First-principles data

Crystal & Case & Method & Shortest In-I distance (center to ligand) [Å] & Longest In-I distance (center to ligand) [Å] & Smallest I-In-I angle [degrees] & Largest I-In-I angle [degrees] \\
\hline
gaseous InI3⁺ & doublet, cation of: indium triiodide & ωB97X-D3(BJ) & 2.526 & 2.651 & 76 & 142 \\